r2SCAN on r2SCAN+rVV10 geometries gives an O atom (in C6H15O3Si; bonded to C and Si, and to Hf of the surface; O-C 1.45 Å, O-Si 1.63 Å, O-surface Hf 2.68 Å) of reacted Si(OEt)4 (split into C6H15O3Si (on Hf and O) and C2H5O (on Hf)) on bare monoclinic HfO2(001) (coverage 0.95 per nm²) (remark: the surface is metastable, as it has a lower form; other products may be lower) an O Bader charge (ground state) of -1.41 e, a QTAIM charge of O in the presence of the core hole, including the hole's charge of -0.81 e and a Bader electrons gained by the adsorbate upon core-hole creation (overestimates the charge transfer) of 0.14.